DFT results

Crystal, Symmetry, System, Theory, Remark, Result
tetragonal intermetallic Co2NiRh, "I-4m2, no. 119", -, r2SCAN with spin–orbit coupling, -, "orbital moments (spins along c, Rh) 0.061 μB; orbital moments (spins along a, Rh) 0.065 μB"
monoclinic BaRuV2O8 (barium ruthenium vanadium oxide), "C2/m, no. 12", -, DFT-r2SCAN, -, other spins edge below the valence band top 0.59 eV; other spins edge above the conduction band bottom 1.33 eV
double perovskite Ba2InNbO6, -, "point defect Nb_{In}, growth conditions most conducive to defect formation", r2SCAN with HSE06 band edges, further charges may be stable, formation energy with Fermi level in mid gap -1.68 eV
cubic Y3Al5O12(110) with a fcc Pb(110) overlayer, -, -, r2SCAN+rVV10, this method failed a lab check: work of separation, work of separation 0.76 J/m²
orthorhombic intermetallic SrAg2AuIn, "Imm2, no. 44", -, DFT-r2SCAN, -, quadrupole coupling size (Au) 258 MHz; highest NQR line (Au) 133 MHz
CoNiZnAl, F-43m, -, r2SCAN with spin–orbit coupling, -, magnetic anisotropy constant 0.14 MJ/m³; magnetic anisotropy energy 0.041 meV per magnetic atom
defect chalcopyrite CoGa2S4, -, -, DFT-r2SCAN, -, "rms displacement at 298 K (Co, c) 0.098 Å; rms displacement at 298 K (Co, perpendicular to c) 0.092 Å; rms displacement at 298 K (Ga, c) 0.091 Å; rms displacement at 298 K (Ga, perpendicular to c) 0.095 Å; rms displacement at 298 K (S, c) 0.095 Å; rms displacement at 298 K (S, perpendicular to c) 0.094 Å"
tetragonal Cu2CdSnTe4 (copper cadmium tin telluride), "I-42m, no. 121", point defect H_{i}, DFT-HSE06, -, transition level above valence band (+1/-1) 0.52 eV; transition level below conduction band (+1/-1) 0.19 eV
rhombohedral Ba2MgC6O6N6, "R-3, no. 148", "point defect O_{N}, atomic chemical potentials pinned by the products of host decomposition", r2SCAN with HSE06 band edges, further charges may be stable, formation energy with Fermi level at valence band top (charge +1) -1.23 eV
orthorhombic ZrCrB4 (zirconium chromium boride), "Cmmm, no. 65", -, r2SCAN with spin–orbit coupling, -, magnetic anisotropy constant 0.023 MJ/m³; magnetic anisotropy energy 0.0079 meV per magnetic atom
orthorhombic NiAlF5 (nickel aluminum fluoride), "Immm, no. 71", -, r2SCAN+U shifted to the HSE06 gap, -, onset of direct absorption at 10 per μm 8.29 eV
tetragonal intermetallic Fe5Pt4, "I4/mmm, no. 139", -, r2SCAN with spin–orbit coupling, -, magnetic anisotropy constant -1.58 MJ/m³; magnetic anisotropy energy -0.25 meV per magnetic atom
amorphous Si0.4N0.4O0.2, -, holes trapped by the film itself, DFT-HSE06, this method missed its lab check in oxides; a learned potential made the glass, standard deviation over sites of the vertical level above valence band (charge +2 to +1) 0.40 eV
orthorhombic intermetallic Rh3PtGa2, "Pmc2_1, no. 26", -, DFT-r2SCAN, -, field gradient Vzz (Pt) -9.30 ×10²¹ V/m²; field gradient's asymmetry (Pt) 0.14
amorphous Al31Bi17Ge11Te41 oxide, -, -, DFT-r2SCAN, a learned potential made the glass, static dielectric constant 14.334
rhombohedral LiPb(CO3)2, "R-3, no. 148", -, DFT-r2SCAN, -, electron effective mass 2.10 m_e
orthorhombic intermetallic Mn3Pd3Pt2, "Cmmm, no. 65", -, DFT-r2SCAN, -, field gradient Vzz (Pt) 9.72 ×10²¹ V/m²; field gradient's asymmetry (Pt) 0.69
orthorhombic Rb2K2P3 (rubidium potassium phosphide), "Cmcm, no. 63", -, r2SCAN+rVV10 shifted to the HSE06 gap, -, direct absorption at 589 nm 9.2 per μm
monoclinic CuNbO3 (copper niobium oxide), "P2_1/c, no. 14", "point defect F_{O}, on the 4e position, fractional coordinates 0.25, 0.62, 0.01", r2SCAN with HSE06 band edges, further charges may be stable, transition level above valence band (+1/0) 1.81 eV
Cu2HgSnTe3Se, Cm, -, r2SCAN+rVV10, -, "rms displacement at 298 K (Se, a) 0.115 Å; rms displacement at 298 K (Se, b) 0.118 Å; rms displacement at 298 K (Se, c) 0.109 Å"
MoNi14Pt, Amm2, -, DFT-r2SCAN, -, field gradient's asymmetry (Mo) 0.47; field gradient Vzz (Pt) 11.8 ×10²¹ V/m²; field gradient's asymmetry (Pt) 0.08
double perovskite Ca2ScSbO6, -, "point defect W_{Sb}, growth conditions most conducive to defect formation", r2SCAN with HSE06 band edges, further charges may be stable, formation energy with Fermi level in mid gap -0.51 eV
CrNi5Ir2, Pbam, 193Ir Mössbauer spectrum, DFT-r2SCAN, -, quadrupole splitting (Ir) -0.89 mm/s; field gradient Vzz (Ir) -5.13 ×10²¹ V/m²; field gradient's asymmetry (Ir) 0.88
LiVF3, R3c, -, r2SCAN with spin–orbit coupling, -, magnetic anisotropy constant 0.020 MJ/m³; magnetic anisotropy energy 0.0070 meV per magnetic atom